Simulation summary

| Formula | System | Method | Remark | Defect-induced initial-state ΔE_B(Ga 2p) for one atom at a distance of 2.8 Å from the defect center [eV] | Defect-induced initial-state ΔE_B(N 1s) for one atom at a distance of 2.9 Å from the defect center [eV] | Defect-induced initial-state ΔE_B(O 1s) for one atom at a distance of 3.1 Å from the defect center [eV] | Defect-induced initial-state ΔE_B(Ga 2p) for one atom at a distance of 3.1 Å from the defect center [eV] | Defect-induced initial-state ΔE_B(Si 2p) for one atom at a distance of 3.4 Å from the defect center [eV] | Defect-induced Ga 2p BE shift without final-state effects (one atom 3.8 Å from the defect center, lower signed value of the 2 site types there) [eV] |
|---|---|---|---|---|---|---|---|---|---|
| SiO2 on the polar faces of GaN | Ga dangling bond (backed by three N) with added Cl (charge +2; 0.1 Å into the amorphous SiO2 from the interface at the Ga face (0001) of GaN; nearest its centre are Cl at 1.3 Å, Ga at 1.3 Å and N at 2.1 Å) in a stack | PBEsol on HSE06 geometries | atoms' shifts narrowly missed their lab check; one small model of the interface; the passivant doesn't stay bonded at the defect; the defect has rebonded away from its first site | 1.79 | 1.30 | 1.44 | 0.69 | 1.77 | 0.77 |